Simulation summary

r²SCAN run on Zn₄SeS₃ (P4̄3m), N_Se center, atomically ordered alloy finished: unpaired electrons (charge 0) = 1, unpaired electrons (charge -1) = 0.0
LAK on r²SCAN geometries run on a-In–Ga–Zn–O with cation ratio In:Ga:Zn = 1:3:6, Zn atom (bonded to 4 O; 2.28 Å from the defect) at interstitial H (charge -1; as a hydroxyl; nearest metals Zn at 2.3 Å, Zn at 2.3 Å, Zn at 2.6 Å, Zn at 2.7 Å and In at 2.8 Å) (remark: such values missed their lab check; a learned potential made the glass; metals trap two of the electrons, and in HSE06 such forms are almost never as stable as charge +1) finished: quadrupole coupling C_Q of ⁶⁷Zn = 24.2 MHz
r²SCAN run on amorphous In-Ga-Zn oxide (In:Ga:Zn = 2:1:3), O atom (bonded to 1 In, 1 Ga and 2 Zn; 3.90 Å from the defect) at interstitial H (charge +1; as a hydroxyl; nearest metals Zn at 2.6 Å, Ga at 2.8 Å, In at 2.8 Å, In at 2.8 Å and Ga at 2.9 Å) (remark: not checked against measurements; a learned potential made the glass; includes a lasting rearrangement of the glass; without the cell's charged background, about 0.2 eV higher per unit of positive charge; with the core hole its sign may differ) finished: initial-state O 1s binding-energy shift (relative to its element's mean in the defect-free film) = 0.10 eV, initial-state O 1s binding-energy shift (relative to the same atom without the defect) = -0.08 eV
r²SCAN run on a-In–Ga–Zn–O with cation ratio In:Ga:Zn = 3:2:1, O atom (bonded to 1 Ga and 3 Zn; 3.35 Å from the defect) at an O vacancy (charge +2; the missing O was bonded to 1 In and 2 Ga; nearest metals Ga at 1.7 Å, In at 2.4 Å, Ga at 2.9 Å, Ga at 3.0 Å and In at 3.4 Å) (remark: not checked against measurements; a learned potential made the glass; includes a lasting rearrangement of the glass; without the cell's charged background, about 0.2 eV higher per unit of positive charge; with the core hole its sign may differ) finished: initial-state O 1s binding-energy shift (relative to its element's mean in the defect-free film) = 0.16 eV, initial-state O 1s binding-energy shift (relative to the same atom without the defect) = -0.15 eV
r²SCAN ΔSCF on HSE06 geometries run on SiO₂ film on (11̄00)-oriented 4H-SiC, C atom (bonded to 1 C at 1.34 Å and 3 Si at 1.96 to 1.99 Å; bonded to the added C; 0.2 Å into the 4H-SiC from the interface) at interstitial C (charge +1; spin moment 1 μB; 1.1 Å into the amorphous SiO2 from the interface) in a stack (remark: atoms' shifts narrowly missed their lab check; one small model of the interface; the mean of any spin-split line; includes a wider rearrangement of the stack; atoms move off their sites) finished: core-level C 1s binding-energy shift (relative to the same atom without the defect) = 1.28 eV
HSE run on Ge₄Se₃S (P1̄), Nb_Ge center, ordered alloy, host site 2i (neighbors: 1 × S, 2 × Se, ⟨d⟩ = 2.53 Å) finished: distance from the Nb atom to its nearest neighbour, S (charge -1) = 2.53 Å, displacement of the Nb atom from the lattice site (charge -1) = 0.79 Å
binary-encounter-Bethe (BEB) theory on G0W0 levels//ωB97X-D3(BJ) run on gaseous Si(nPr)Cl2, name: dichloro(propyl)silicon (remark: this method missed its lab check) finished: peak total electron-impact ionization cross section = 18.8 Å²
r²SCAN+rVV10 run on a free-standing (100) film of 8 cation layers cut from tetragonal (P42/nmc) Hf0.5Zr0.5O2, indexed on a 3.6 × 3.6 × 5.2 Å cell, Hf and Zr in alternate planes, with 3 × (O added as a peroxide) on each face per 37 Å² cell (remark: not checked against measurements; it may have no barrier to the lower form; only metastable) finished: spacing between cation layers 1 and 2 (counted from the face with the higher vacuum level) = 1.652 Å, spacing between cation layers 2 and 3 (counted from the face with the higher vacuum level) = 1.885 Å, spacing between cation layers 3 and 4 (counted from the face with the higher vacuum level) = 1.796 Å, spacing between cation layers 4 and 5 (counted from the face with the higher vacuum level) = 1.768 Å, spacing between cation layers 5 and 6 (counted from the face with the higher vacuum level) = 1.829 Å, spacing between cation layers 6 and 7 (counted from the face with the higher vacuum level) = 1.811 Å
r²SCAN run on In-Zn-O in the amorphous phase (In:Zn at. ratio 1:2), In atom (bonded to 6 O at 2.08 to 2.25 Å), quenched sample no. 5, free of defects (remark: such values missed their lab check, which had only other elements; a learned potential made the glass) finished: quadrupole coupling C_Q of ¹¹⁵In = -155 MHz, field-gradient asymmetry η = 0.56
r²SCAN+rVV10 run on a-SiO₂ surface, OH coverage 4.1 nm⁻², etch step (*O)2Si(OH)2 + H2O(g) + H2O(g) → (*O)Si(OH)3 + *OH + H2O(g) (H2O breaking the Si-O back bond, with a second H2O as the proton's relay), one Si at the site coordinated before the step to O at 1.60, 1.63, 1.64 and 1.64 Å, 1.45 nm² simulation cell (remark: one patch of a glass that a learned potential made; one site of one small amorphous model; the surface is metastable, as it has a lower form) finished: zero-point correction to the reaction energy (from the separated reactants to the separated products) = 0.06 eV
RPBE//r²SCAN+rVV10 run on LaF3(0001), ligand transfer F* + GaCl3 → Cl* + GaFCl2, which hands Cl to a top La atom (originally bonded to 9 F), 1.33 nm² cell (remark: not checked against measurements) finished: energy of the most strongly bound state found (relative to the separated reactants) = -0.46 eV, reaction energy (from the most strongly bound state found to the separated products) = 0.85 eV
PBEsol on HSE06 geometries run on zinc-blende SiGe, Wᵢ center, an ordered alloy, charge +1, spin 1/2, about C3v symmetry, nucleus: Si with 4 Ge at 2.40 to 2.43 Å and 1 W at 2.52 Å, 2.52 Å from the atom with the most spin (remark: sensitive to the k-mesh; rough, as it's sensitive to the k-mesh; the isotropic part lacks core polarization) finished: isotropic ²⁹Si hyperfine coupling a = 8.50 MHz, axial ²⁹Si hyperfine coupling b (A∥ = a + 2b) = -0.68 MHz
r²SCAN run on Nb4N3 (I4/mmm), Ni on N's site, the lowest of the inequivalent sites, rich limits set by the pure elements or spontaneous vacancies, ignoring other compounds (remark: not checked against measurements) finished: solution energy (Nb-rich, Ni from bulk Ni) = 2.49 eV, solution energy (N-rich, Ni from bulk Ni) = 4.67 eV
rev-vdW-DF2 run on bare tetragonal SrTiO3(001), SrO-ended, ordered monolayer of the phosphonic acid C8H19O3P (R-PO(OH)2 → RPO3H* + H*, R = octyl, H* on a surface anion), 3.3 molecules per nm², 1 per cell finished: number of gauche bonds in the tails = 0 per cell, mean number of bonds to the surface = 2 per molecule, mean bond length from the molecule's O to the surface's Sr = 2.48 Å
rev-vdW-DF2 run on adsorbed Si₃H₈ on the Si-terminated CoSi₂(111) slab with a preadsorbed acac coverage of 3.4 nm⁻², 1.49 nm² cell, acac: acetylacetonate (remark: the layer has a lower arrangement that the search missed) finished: net Bader charge on the adsorbate = 0.01 e, work function change on adsorption = 0.07 eV, highest harmonic wavenumber of the adsorbate = 2175 cm-1
rev-vdW-DF2 run on the reaction RuCl(CO)2* → Ru(CO)2* + Cl* on Al/Ru-terminated RuAl(110) (remark: this method puts whole depositions too far uphill) finished: reaction energy (each species adsorbed separately) = -0.02 eV